| Compound | Space group | Theory | Elastic constant C44 [GPa] | VRH Poisson's ratio | Polycrystalline longitudinal sound velocity [km s⁻¹] | Polycrystalline shear wave velocity [km s⁻¹] | Debye temperature from elastic constants [K] |
|---|---|---|---|---|---|---|---|
| VPt8 | I4/mmm | MEAM (force field) | 90.93 | 0.368 | 4.434 | 2.026 | 276.6 |